## SiC adsorbed on Ir(111)
rev-vdW-DF2 results
d_min(C–Ir), adsorbate C to surface Ir: 1.95 Å
d_min(Si–Ir), adsorbate Si to surface Ir: 2.42 Å
d_C–Si of the adsorbed species: 1.94 Å

## CH2CHCC(ads) on IrAl(110) with Al/Ir termination
rev-vdW-DF2 results
d_min(C–Ir), adsorbate C to surface Ir: 1.96 Å
d_min(C–Al), adsorbate C to surface Al: 2.18 Å
longest carbon-carbon bond length in the adsorbate: 1.51 Å
length of the longest C-H bond within the adsorbed species: 1.10 Å